At the HSE06+SOC level, Co2Ga2Se5 (P-3m1) (P = 1.5 GPa) shows a maximum local spin moment of 1.371 Bohr magnetons and a maximum absolute local orbital moment of 0.135 Bohr magnetons.

According to rVV10, C10H8I2N2Pd (C2/c) (remark: doubtful) has a CBM effective mass of 2.00 mₑ.

According to DFT-r2SCAN, D1a WNi4 ((110) in-plane biaxial strain of +3%, no out-of-plane cell relaxation) has an average nearest-neighbor distance ⟨dNN⟩ of 2.551 Å, a smallest first-neighbour distance of tungsten of 2.552 Å and a longest W–X distance (X = first-shell neighbor) of 2.614 Å.

According to PET-OMat-S (machine-learned potential), Pd2AgCu2In (P-6m2) (at 4 GPa) has a cell volume per atom of 15.1 Å3/atom.

At the DFT-HSE06 level, Cu2MgCl4 (Aem2) shows a calculated Eg^dir of 2.928 eV.

At the DFT-HSE06 level, TaPd9Ga2 (I4/mmm) (I4/mmm configuration, 56% heteroatomic pairs) (remark: doubtful: it includes the strain energy of another functional's geometry) shows an energy relative to the ordered P4/mmm structure of 5.411 meV/atom.

According to r²SCAN+rVV10, PtZrSe3Te (Pm) (uniaxial [001] strain of +1.5%, laterally clamped) has an average nearest-neighbor distance ⟨dNN⟩ of 2.589 Å, a smallest first-neighbour distance of platinum of 2.532 Å and a longest Pt–X distance (X = first-shell neighbor) of 2.707 Å.

According to rVV10, AlBNP (P3m1) has a DOS within ~0.4 eV of EF of 0.149 states/eV per atom.